Relaxed structures from a DFT study of Ga on Hf's site near the interface of amorphous HfO2 on amorphous InGa3Zn2O8

They can include metastable forms and reference structures, such as a clean host or a free molecule. Learned potentials proposed many of the starting structures, and made any amorphous part.

A periodic cell (Ga31Hf39In10O160Zn20, net moment 1 μB), relaxed in r2SCAN:
260
Lattice="11 0 0 0 11 0 0 0 25.96" pbc="T T T"
O 8.16 1.394 0.023
O 6.321 8.355 0.003
Ga 0.896 4.848 0.08
O 0.536 1.337 0.496
Ga 1.828 9.435 0.545
O 4.561 0.045 0.674
O 4.503 5.777 0.738
O 0.691 8.003 0.681
O 10.232 5.924 0.919
O 3.495 8.527 0.905
Zn 4.723 1.979 0.995
In 9.744 2.469 1.134
O 7.505 10.029 1.338
O 1.824 5.478 1.608
Zn 7.149 0.905 1.684
O 7.185 5.894 1.681
Zn 7.066 7.969 1.77
In 9.711 9.872 1.869
Zn 5.693 4.628 2.048
O 0.994 10.337 1.978
Ga 4.552 9.81 2.082
Ga 1.373 1.29 2.19
O 3.132 2.028 2.184
O 6.194 2.675 2.152
Ga 0.532 6.77 2.175
In 3.465 6.794 2.43
O 8.937 7.861 2.377
O 9.243 0.874 2.521
O 0.571 3.034 2.463
Ga 8.906 5.646 2.507
O 8.876 3.762 2.555
Zn 2.587 3.861 2.685
O 5.251 8.104 2.861
O 5.787 0.131 3.062
O 1.706 7.837 3.128
O 4.221 4.919 3.356
O 3.349 10.189 3.442
O 10.596 5.846 3.517
Zn 7.547 2.897 3.628
Zn 4.052 1.032 3.716
Ga 1.513 9.642 3.722
Ga 0.151 4.122 3.92
O 10.272 9.657 4.02
O 1.164 0.751 4.094
O 8.181 6.048 4.286
In 10.074 0.813 4.531
In 9.038 7.961 4.521
Ga 6.76 10.672 4.529
O 1.892 4.326 4.573
Ga 5.438 7.889 4.72
O 7.084 8.902 4.744
O 3.493 6.931 4.867
O 8.025 0.99 4.999
O 10.218 3 5.049
O 6.597 3.562 5.109
Ga 3.478 5.074 5.153
O 3.672 1.994 5.275
Ga 7.221 5.193 5.552
O 1.623 9.309 5.58
O 5.899 6.438 5.718
O 5.861 0.261 6.024
In 1.905 1.25 6.034
Ga 2.766 8.028 6.138
Zn 5.06 2.907 6.183
O 4.575 8.697 6.366
O 9.74 7.902 6.474
O 10.822 0.336 6.576
Zn 0.015 9.326 6.672
Ga 7.454 1.124 6.811
Ga 10.435 3.405 6.821
O 4.075 4.545 6.837
Ga 4.741 10.378 7.147
O 1.059 2.672 7.315
O 7.942 5.19 7.277
O 10.536 5.155 7.303
O 3.026 0.011 7.399
Zn 5.665 7.228 7.417
O 6.305 2.345 7.596
O 9.091 2.316 7.597
Ga 9.124 6.615 7.635
O 2.041 7.43 7.716
O 8.312 10.757 7.807
Ga 9.932 0.623 8.227
O 7.41 7.643 8.236
Zn 0.938 5.879 8.282
In 7.694 3.615 8.69
O 0.389 9.809 8.662
O 5.777 10.403 8.653
Ga 4.204 4.667 8.774
O 4.552 6.656 8.886
Ga 7.455 9.412 8.868
Ga 2.19 10.329 8.901
Zn 1.768 2.657 9.022
O 3.769 2.866 9.144
Zn 5.457 1.563 9.2
O 10.209 6.896 9.225
Ga 2.861 7.388 9.454
O 6.006 4.619 9.591
O 2.378 5.459 9.598
O 3.465 9.179 9.57
O 1.94 0.772 9.965
Ga 10.725 8.68 10.019
O 9.92 1 10.056
O 7.184 2.039 10.092
O 8.953 9.322 10.134
In 6.328 6.635 10.194
O 8.872 4.152 10.45
O 6.435 8.82 10.491
O 1.352 7.829 10.604
Ga 9.566 5.862 10.691
Ga 4.883 9.899 10.652
O 4.837 0.723 10.795
O 1.15 3.136 10.768
Ga 8.313 0.919 11.021
Zn 0.501 0.428 11.157
In 3.292 1.998 11.216
O 8.154 6.847 11.191
Ga 1.853 4.805 11.416
Zn 7.23 3.459 11.557
O 3.548 4.022 11.693
O 10.985 5.31 11.694
Ga 7.964 8.792 11.691
O 5.064 6.688 11.861
O 0.085 9.586 11.859
In 10.277 3.131 12.028
O 7.705 10.663 12.215
O 4.537 9.387 12.374
O 8.345 2.09 12.508
Ga 4.739 5.063 12.528
Ga 1.137 8.024 12.497
O 10.961 1.272 12.819
O 2.111 6.303 12.826
O 2.778 0.904 12.907
O 6.253 4.142 12.971
Zn 5.69 8.061 13.175
O 1.275 3.693 13.342
O 10.589 7.385 13.403
O 7.594 8.226 13.38
Zn 10.361 10.39 13.467
Zn 3.458 10.206 13.624
O 9.701 4.186 13.813
Hf 0.251 5.498 13.885
O 2.115 8.604 14.048
Hf 7.417 0.787 14.09
Hf 1.549 1.905 14.108
O 4.304 5.227 14.374
Zn 8.921 7.414 14.525
O 5.731 2.012 14.686
Hf 3.179 6.903 14.708
O 8.923 10.648 14.741
O 4.915 7.928 14.948
Hf 5.752 4.002 15.037
O 0.542 10.796 15.039
O 6.121 10.596 15.25
O 8.466 2.11 15.343
O 1.666 5.646 15.38
O 3.031 2.418 15.471
O 3.302 10.561 15.517
O 7.343 5.036 15.598
O 10.076 5.931 15.623
O 0.379 2.193 15.756
Hf 9.151 4.058 15.825
Hf 9.941 0.828 16.111
Hf 4.603 0.974 16.096
O 7.929 7.831 16.134
Hf 1.567 9.446 16.139
Hf 6.158 8.837 16.404
O 2.707 7.661 16.591
O 0.001 8.092 16.662
O 5.4 3.929 17.015
Hf 1.838 2.995 17.133
O 10.967 4.11 17.065
Hf 0.702 6.201 17.099
O 5.476 7.166 17.545
O 10.123 10.355 17.493
O 5.958 1.204 17.587
O 8.452 4.236 17.731
Hf 9.131 8.465 17.691
Hf 6.86 5.604 17.786
O 9.52 1.796 17.895
O 3.503 1.856 17.857
O 4.933 9.704 17.888
O 7.491 9.676 17.858
O 2.132 10.081 17.883
O 2.193 4.807 18.028
Hf 3.685 8.054 18.431
O 1.061 1.824 18.555
O 8.245 6.815 18.663
Hf 5.274 2.834 18.792
Hf 10.087 3.602 18.915
O 10.773 5.71 18.93
O 1.651 7.467 18.955
Hf 6.379 10.908 19.171
Hf 10.029 0.367 19.265
Hf 2.676 0.496 19.285
O 6.074 4.756 19.407
O 10.151 8.36 19.447
O 3.828 6.435 19.67
O 6.906 2.095 19.797
Hf 1.773 5.582 19.944
O 4.63 0.928 19.961
O 3.272 9.406 20.061
O 0.787 10.803 20.133
O 8.3 10.784 20.084
O 8.876 4.494 20.27
O 4.15 3.445 20.405
O 0.731 3.855 20.393
Hf 9.466 6.471 20.433
O 9.857 2.03 20.467
Hf 0.941 8.773 20.459
O 6.111 9.688 20.855
O 2.38 1.546 21.127
Hf 4.741 5.321 21.166
Hf 7.614 3.241 21.276
O 0.404 6.793 21.268
O 8.039 7.64 21.301
Hf 0.567 2.177 21.541
O 10.22 9.443 21.66
O 2.646 5.635 21.775
Hf 8.071 9.576 21.754
Hf 4.369 9.05 21.852
Hf 4.211 2.007 21.975
O 6.64 4.899 21.96
O 5.257 7.165 22.019
O 2.268 8.493 22.118
O 6.218 2.175 22.513
O 9.14 5.683 22.495
O 4.315 10.965 22.503
O 8.705 2.75 22.931
O 4.241 3.99 22.87
Hf 7.221 6.655 22.945
Hf 1.621 6.845 23.053
O 0.418 0.75 23.245
O 0.51 3.289 23.174
Ga 10.619 10.095 23.34
O 7.047 8.724 23.41
O 8.764 10.569 23.489
Hf 9.736 4.297 23.816
O 0.265 8.408 23.918
O 3.236 1.726 23.96
O 4.226 8.953 24.038
Hf 7.104 2.255 24.404
O 0.306 5.835 24.44
O 3.077 6.37 24.419
O 5.778 5.963 24.464
O 6.206 0.331 24.617
Hf 4.087 10.923 24.56
Hf 1.303 1.924 24.71
Hf 4.095 4.471 24.745
O 8.42 6.766 24.711
O 8.056 4.011 24.981
Hf 7.542 9.875 25.075
O 2.16 10.648 25.197
Hf 4.612 7.459 25.338
O 5.419 3.034 25.394
O 2.323 3.731 25.437
Hf 10.181 7.466 25.355
O 10.681 3.5 25.535
Zn 7.258 5.557 25.769
O 9.461 9.342 25.769

A periodic cell (Ga31Hf39In10O160Zn20, net moment 1 μB), relaxed in r2SCAN:
260
Lattice="11 0 0 0 11 0 0 0 25.96" pbc="T T T"
O 8.144 1.177 0.044
Ga 0.82 4.866 0.138
O 6.284 8.435 0.052
O 0.626 1.32 0.405
Ga 1.77 9.318 0.534
O 4.176 0 0.706
O 4.474 5.76 0.723
O 0.516 7.994 0.784
Zn 4.673 1.928 0.922
O 10.206 5.853 0.95
O 3.432 8.451 0.906
In 9.721 2.391 1.096
O 7.486 10.034 1.416
O 7.15 5.788 1.613
Zn 7.115 0.908 1.717
O 1.784 5.471 1.658
Zn 7.004 7.856 1.768
In 9.711 9.804 1.848
O 1.025 10.326 1.931
Zn 5.652 4.549 2.044
Ga 1.385 1.265 2.144
Ga 4.454 9.763 2.094
O 3.121 2.031 2.2
O 6.157 2.596 2.173
Ga 0.483 6.742 2.246
O 8.885 7.805 2.337
O 0.539 2.993 2.422
In 3.435 6.752 2.432
O 9.294 0.817 2.493
O 8.85 3.682 2.536
Ga 8.854 5.565 2.48
Zn 2.57 3.838 2.694
O 5.208 8.057 2.856
O 5.719 0.081 3.022
O 1.683 7.818 3.148
O 4.205 4.891 3.361
O 10.532 5.794 3.545
O 3.329 10.138 3.512
Zn 7.527 2.853 3.645
Zn 4.024 1.015 3.707
Ga 1.481 9.626 3.724
Ga 0.125 4.067 3.897
O 10.273 9.593 3.978
O 1.146 0.713 4.067
O 8.098 6.016 4.231
In 10.06 0.771 4.507
In 9.003 7.909 4.486
Ga 6.718 10.632 4.485
O 1.859 4.297 4.564
Ga 5.404 7.853 4.716
O 7.056 8.868 4.718
O 7.997 0.955 4.946
O 3.465 6.896 4.876
O 10.202 2.956 5.04
O 6.566 3.533 5.11
Ga 3.447 5.04 5.158
O 3.643 1.965 5.277
Ga 7.187 5.166 5.542
O 1.594 9.292 5.593
O 5.88 6.419 5.732
O 5.845 0.235 5.991
In 1.882 1.189 6.021
Ga 2.744 8.012 6.136
Zn 5.029 2.875 6.19
O 9.713 7.865 6.441
O 4.558 8.672 6.36
O 10.79 0.294 6.547
Zn 10.986 9.286 6.677
Ga 7.438 1.093 6.776
Ga 10.433 3.378 6.809
O 4.05 4.517 6.841
Ga 4.734 10.357 7.13
O 1.034 2.606 7.315
O 10.536 5.122 7.311
O 7.941 5.167 7.253
Zn 5.658 7.224 7.424
O 3.021 10.985 7.398
O 6.299 2.312 7.582
O 9.075 2.293 7.57
Ga 9.116 6.591 7.625
O 2.033 7.414 7.722
O 8.303 10.735 7.785
Ga 9.919 0.611 8.205
O 7.407 7.625 8.245
Zn 0.931 5.862 8.291
O 5.776 10.383 8.628
In 7.69 3.595 8.671
O 0.389 9.803 8.655
Ga 4.205 4.657 8.78
O 4.552 6.644 8.895
Ga 7.448 9.402 8.867
Ga 2.193 10.313 8.907
Zn 1.777 2.644 9.01
O 3.773 2.857 9.148
Zn 5.467 1.522 9.187
O 10.209 6.894 9.206
Ga 2.857 7.375 9.457
O 6.017 4.613 9.585
O 2.378 5.451 9.606
O 3.466 9.163 9.585
O 1.956 0.763 9.965
O 9.914 0.995 10.033
Ga 10.727 8.68 10.018
O 7.184 2.037 10.086
O 8.957 9.319 10.136
In 6.334 6.631 10.201
O 8.879 4.156 10.434
O 6.437 8.825 10.498
O 1.345 7.829 10.605
Ga 9.572 5.867 10.679
Ga 4.872 9.88 10.684
O 4.846 0.703 10.792
O 1.15 3.131 10.755
Ga 8.318 0.924 11.017
Zn 0.494 0.447 11.133
In 3.314 1.991 11.208
O 8.163 6.849 11.191
Ga 1.86 4.788 11.423
Zn 7.225 3.466 11.538
O 3.567 4.022 11.693
O -0.001 5.329 11.684
Ga 7.971 8.796 11.697
O 5.083 6.695 11.876
O 0.113 9.61 11.864
In 10.274 3.156 12.014
O 7.711 10.673 12.218
O 4.528 9.375 12.403
O 8.355 2.105 12.498
Ga 4.744 5.072 12.54
Ga 1.165 8.051 12.501
O 10.976 1.296 12.802
O 2.14 6.337 12.834
O 2.809 0.925 12.924
O 6.277 4.166 12.967
Zn 5.71 8.068 13.201
O 1.306 3.733 13.306
O 10.613 7.413 13.401
O 7.614 8.234 13.388
Zn 10.421 10.412 13.479
Zn 3.471 10.224 13.657
O 9.73 4.219 13.802
Hf 0.282 5.533 13.875
Hf 7.442 0.799 14.087
Hf 1.55 1.939 14.081
O 2.121 8.636 14.081
O 4.349 5.256 14.396
Zn 8.941 7.426 14.531
O 5.758 2.048 14.679
Hf 3.209 6.937 14.719
O 8.973 10.683 14.729
Hf 5.823 4.044 15.032
O 4.945 7.965 14.984
O 0.62 10.874 15.056
O 8.472 2.139 15.332
O 6.156 10.624 15.275
O 1.702 5.662 15.38
O 3.02 2.432 15.46
O 7.409 5.069 15.604
O 10.117 5.96 15.619
O 3.361 10.569 15.567
O 0.333 2.311 15.691
Hf 9.223 4.065 15.818
Hf 9.974 0.876 16.094
Hf 4.633 1.026 16.081
O 7.984 7.915 16.145
Hf 1.599 9.493 16.187
Hf 6.196 8.866 16.444
O 2.734 7.688 16.606
O 0.04 8.126 16.691
O 5.466 3.941 17.025
Hf 1.857 3.062 17.093
O 0.009 4.162 17.084
Hf 0.743 6.237 17.102
O 5.537 7.134 17.531
O 10.213 10.39 17.459
O 5.933 1.173 17.608
O 8.508 4.262 17.72
Hf 9.171 8.518 17.71
Hf 6.916 5.588 17.811
O 9.545 1.829 17.869
O 3.52 1.94 17.852
O 7.558 9.748 17.89
O 2.206 10.096 17.944
O 2.232 4.847 18.02
O 5.017 9.626 18.017
Hf 3.751 8.005 18.448
O 1.089 1.847 18.488
O 8.291 6.866 18.665
Hf 5.291 2.832 18.793
Hf 10.126 3.649 18.92
O 10.808 5.777 18.936
O 1.698 7.478 18.955
Hf 10.063 0.391 19.237
Hf 6.43 10.928 19.247
Hf 2.66 0.603 19.265
O 6.215 4.684 19.455
O 10.179 8.511 19.519
O 3.895 6.362 19.639
O 6.923 2.055 19.772
Hf 1.802 5.609 19.947
O 4.604 0.932 19.963
O 0.812 10.832 20.134
O 8.388 10.803 20.146
O 3.28 9.239 20.162
O 8.908 4.55 20.251
O 9.915 2.066 20.398
O 4.212 3.488 20.431
O 0.77 3.898 20.382
Hf 9.485 6.557 20.441
Hf 1.006 8.804 20.438
O 6.182 9.818 21.007
O 2.359 1.652 21.098
Hf 7.549 3.364 21.177
Hf 4.733 5.369 21.244
O 0.445 6.872 21.26
O 8.117 7.789 21.327
Hf 0.528 2.226 21.567
O 2.689 5.799 21.777
Hf 4.484 9.138 21.838
Hf 8.318 9.768 21.942
Hf 4.165 2.068 22.011
O 6.635 4.97 22.004
O 5.342 7.248 22.003
O 10.337 9.619 21.982
O 2.018 8.782 22.335
O 9.176 5.767 22.412
O 4.211 0.031 22.523
O 6.178 2.223 22.455
O 8.718 2.881 22.759
O 4.171 4.023 22.895
Hf 7.312 6.728 22.916
Hf 1.555 6.855 23.135
O 0.57 0.814 23.206
O 0.424 3.404 23.157
Ga 0.693 9.938 23.337
O 8.169 0.172 23.476
O 7.47 8.701 23.601
Hf 9.612 4.396 23.851
O 0.248 8.246 24.043
O 4.391 8.963 23.989
O 3.157 1.739 24.055
Hf 7.253 1.965 24.173
O 3.049 6.465 24.429
O 0.281 5.806 24.473
O 5.78 5.993 24.459
Hf 3.969 10.901 24.564
Hf 1.228 2.144 24.669
O 8.493 6.316 24.7
O 5.96 0.375 24.8
Hf 4.109 4.476 24.812
O 1.979 10.207 24.904
O 8.034 3.707 24.992
Hf 7.497 10.011 25.18
Hf 4.63 7.464 25.329
O 2.281 3.833 25.447
Hf 10.062 7.418 25.404
O 5.361 3.077 25.459
O 10.63 3.494 25.531
Zn 7.14 5.237 25.727
O 9.36 9.296 25.746

A periodic cell (Ga31Hf39In10O160Zn20, charge -1), relaxed in r2SCAN:
260
Lattice="11 0 0 0 11 0 0 0 25.96" pbc="T T T"
Ga 0.895 4.857 0.076
O 0.561 1.356 0.498
Ga 1.824 9.45 0.547
O 4.537 0.041 0.682
O 4.487 5.771 0.734
O 0.717 7.995 0.662
O 10.244 5.92 0.895
O 3.485 8.532 0.917
Zn 4.753 1.961 1.02
In 9.762 2.491 1.135
O 7.56 10.021 1.336
O 1.817 5.484 1.613
Zn 7.208 0.902 1.678
O 7.178 5.9 1.683
Zn 7.059 8.011 1.784
In 9.68 9.888 1.863
Zn 5.687 4.637 2.037
O 0.976 10.341 1.977
Ga 4.544 9.815 2.101
Ga 1.378 1.29 2.196
O 3.136 2.027 2.196
O 6.195 2.694 2.155
Ga 0.512 6.782 2.169
In 3.447 6.798 2.431
O 8.995 7.831 2.375
O 9.28 0.912 2.53
O 0.584 3.041 2.463
Ga 8.897 5.675 2.503
O 8.905 3.789 2.567
Zn 2.582 3.862 2.684
O 5.231 8.097 2.873
O 5.755 0.115 3.076
O 1.685 7.836 3.138
O 4.21 4.925 3.361
O 3.319 10.184 3.448
O 10.595 5.849 3.518
Zn 7.54 2.929 3.595
Zn 4.045 1.024 3.724
Ga 1.49 9.641 3.724
Ga 0.135 4.125 3.909
O 10.271 9.671 4.034
O 1.162 0.758 4.103
O 8.18 6.055 4.298
In 10.07 0.826 4.529
In 9.049 7.963 4.509
Ga 6.751 10.662 4.517
O 1.877 4.314 4.585
Ga 5.437 7.88 4.72
O 7.083 8.891 4.744
O 3.477 6.925 4.879
O 8.027 0.961 5.012
O 10.216 3.003 5.054
O 6.619 3.553 5.119
Ga 3.461 5.068 5.152
O 3.677 1.989 5.288
Ga 7.22 5.193 5.554
O 1.612 9.31 5.591
O 5.888 6.428 5.725
O 5.861 0.244 6.031
In 1.903 1.258 6.034
Ga 2.754 8.028 6.14
Zn 5.069 2.91 6.173
O 4.567 8.69 6.373
O 9.731 7.906 6.478
O 10.821 0.345 6.591
Zn 10.997 9.338 6.666
Ga 7.443 1.109 6.806
Ga 10.437 3.408 6.821
O 4.072 4.539 6.839
Ga 4.733 10.373 7.148
O 1.062 2.682 7.318
O 7.935 5.193 7.286
O 10.529 5.157 7.31
O 3.021 0.012 7.405
Zn 5.657 7.229 7.418
O 6.304 2.337 7.597
O 9.095 2.321 7.606
Ga 9.119 6.615 7.634
O 2.039 7.425 7.724
O 8.305 10.76 7.827
Ga 9.925 0.633 8.233
O 7.401 7.641 8.245
Zn 0.935 5.877 8.282
In 7.691 3.608 8.687
O 0.385 9.801 8.668
O 5.766 10.392 8.659
Ga 4.202 4.66 8.77
O 4.548 6.65 8.892
Ga 7.447 9.41 8.877
Ga 2.182 10.324 8.9
Zn 1.765 2.654 9.026
Zn 5.454 1.554 9.199
O 3.763 2.865 9.153
O 10.202 6.894 9.229
Ga 2.856 7.383 9.46
O 6.004 4.612 9.594
O 2.372 5.455 9.605
O 3.455 9.174 9.579
O 1.936 0.768 9.967
Ga 10.721 8.675 10.023
O 9.916 0.996 10.065
O 7.183 2.033 10.093
O 8.948 9.315 10.146
In 6.324 6.63 10.194
O 8.869 4.147 10.453
O 6.43 8.816 10.501
O 1.345 7.821 10.612
Ga 9.56 5.857 10.692
Ga 4.875 9.895 10.659
O 4.835 0.719 10.801
O 1.14 3.131 10.771
Ga 8.308 0.914 11.026
Zn 0.499 0.422 11.162
In 3.29 1.991 11.218
O 8.147 6.838 11.196
Ga 1.846 4.799 11.418
Zn 7.22 3.453 11.551
O 3.538 4.013 11.705
O 10.979 5.306 11.699
Ga 7.959 8.784 11.7
O 5.061 6.678 11.862
O 0.083 9.582 11.869
In 10.267 3.127 12.031
O 7.701 10.658 12.222
O 4.523 9.374 12.376
O 8.335 2.087 12.513
Ga 4.733 5.056 12.531
Ga 1.132 8.017 12.503
O 10.948 1.267 12.821
O 2.107 6.296 12.831
O 2.762 0.896 12.904
O 6.248 4.134 12.969
Zn 5.683 8.055 13.179
O 1.266 3.686 13.345
O 10.584 7.378 13.409
O 7.589 8.219 13.389
Zn 10.357 10.386 13.473
Zn 3.453 10.201 13.625
O 9.695 4.182 13.817
Hf 0.247 5.491 13.89
Hf 7.411 0.782 14.094
Hf 1.536 1.896 14.111
O 2.107 8.597 14.055
O 4.306 5.222 14.38
Zn 8.911 7.397 14.531
O 5.722 2.006 14.687
Hf 3.175 6.898 14.714
O 8.921 10.645 14.747
Hf 5.758 3.997 15.038
O 4.911 7.921 14.953
O 0.545 10.804 15.044
O 6.117 10.59 15.247
O 8.454 2.104 15.35
O 1.663 5.638 15.385
O 3.014 2.402 15.474
O 3.299 10.552 15.517
O 7.351 5.028 15.595
O 10.076 5.921 15.629
O 0.353 2.208 15.748
Hf 9.159 4.044 15.837
Hf 9.936 0.825 16.118
Hf 4.599 0.967 16.102
O 7.924 7.816 16.143
Hf 1.563 9.443 16.144
Hf 6.155 8.833 16.408
O 2.703 7.657 16.595
O 10.997 8.087 16.662
O 5.397 3.928 17.009
Hf 1.833 2.992 17.136
O 10.967 4.107 17.079
Hf 0.701 6.197 17.109
O 10.129 10.35 17.493
O 5.962 1.206 17.581
O 5.474 7.169 17.55
O 8.45 4.234 17.735
Hf 9.129 8.46 17.697
Hf 6.862 5.608 17.786
O 9.517 1.791 17.9
O 3.507 1.856 17.858
O 4.931 9.71 17.876
O 7.493 9.676 17.852
O 2.136 10.075 17.882
O 2.194 4.804 18.027
Hf 3.679 8.057 18.44
O 1.065 1.807 18.542
O 8.242 6.813 18.669
Hf 5.277 2.834 18.792
Hf 10.085 3.599 18.93
O 10.768 5.71 18.934
O 1.646 7.47 18.957
Hf 6.384 10.912 19.172
Hf 10.032 0.358 19.271
Hf 2.688 0.49 19.29
O 6.071 4.76 19.398
O 10.146 8.363 19.45
O 3.821 6.432 19.667
O 6.913 2.101 19.791
Hf 1.769 5.581 19.949
O 4.64 0.927 19.954
O 3.28 9.414 20.059
O 0.794 10.802 20.134
O 8.299 10.786 20.084
O 8.88 4.491 20.283
O 4.16 3.44 20.408
O 0.737 3.844 20.382
O 9.871 2.022 20.463
Hf 9.461 6.471 20.45
Hf 0.935 8.773 20.472
O 6.106 9.686 20.838
O 2.394 1.54 21.125
Hf 4.737 5.32 21.172
Hf 7.603 3.241 21.291
O 0.402 6.789 21.267
O 8.036 7.643 21.302
Hf 0.577 2.16 21.546
O 10.221 9.449 21.661
O 2.643 5.626 21.771
Hf 8.059 9.578 21.764
Hf 4.375 9.052 21.866
Hf 4.225 2.01 21.991
O 6.639 4.906 21.953
O 5.247 7.164 22.012
O 2.276 8.485 22.102
O 6.229 2.169 22.514
O 9.136 5.701 22.506
O 4.34 10.969 22.51
O 8.722 2.747 22.918
O 4.246 3.99 22.873
Hf 7.208 6.67 22.959
Hf 1.628 6.843 23.061
O 0.417 0.746 23.245
O 0.533 3.286 23.162
O 7.003 8.738 23.383
Ga 10.603 10.093 23.357
O 8.752 10.549 23.492
Hf 9.748 4.295 23.801
O 0.281 8.404 23.902
O 3.249 1.725 23.959
O 4.195 8.954 24.038
Hf 7.129 2.269 24.431
O 0.301 5.836 24.423
O 3.071 6.357 24.409
O 5.768 5.966 24.459
Hf 4.101 10.922 24.573
O 6.224 0.328 24.653
Hf 1.316 1.922 24.712
O 8.402 6.849 24.715
Hf 4.105 4.472 24.756
O 8.044 4.075 24.922
Hf 7.535 9.845 25.113
O 2.162 10.661 25.194
O 5.426 3.034 25.404
O 2.324 3.735 25.436
Hf 4.602 7.467 25.352
Hf 10.192 7.48 25.351
O 10.684 3.507 25.518
O 9.508 9.369 25.739
Zn 7.265 5.604 25.77
O 6.283 8.345 25.938
O 8.215 1.473 25.954
